Simulation summary

r²SCAN+rVV10 predicts that KTl2NdI6 (space group R3) has an energy separation ΔE to the next valence band of 0.18 eV.